DFT results

InNiNd(11-21) slab [P-62m] / learned potential, on a structure that it relaxed and DFT didn't / adsorption energy of H by a learned potential, which relaxed the structure -0.74 eV / adsorption energy of N by a learned potential, which relaxed the structure -0.86 eV / adsorption energy of H less that of N by a learned potential, which relaxed the structure 0.12 eV
AlBa4Li3P2 [R3m] / BEEF-vdW / density 3.38 g/cm³ / states at Fermi level 0.36 per eV per atom
InLuBaTe4 [Pnma] / r2SCAN+rVV10 / computed band gap 0.84 eV
Cu2NiSr3 [C2/m] / r2SCAN / density 4.08 g/cm³ / energy above competing phases 11 meV/atom / cohesive energy 3.02 eV/atom / states at Fermi level 0.65 per eV per atom